Simulation summary

r2SCAN+rVV10 gives polar o-HfO₂ with 12.5% of the cations replaced by Tm and 3.12% of the O sites left vacant as compensation (stress-free, one quasi-random Hf28Tm4O62 cell) a mean bond length of O of 2.136 Å.
r2SCAN+rVV10 gives P42/nmc Al:ZrO₂ (6.25% Al on the cation sublattice, 1.56% compensating V_O on the O sublattice, dopants filling adjacent (010) cation planes in sequence, indexed in the polar-phase cell) (stress-free, Zr30Al2O63 cell) a mean bond length of O of 2.121 Å.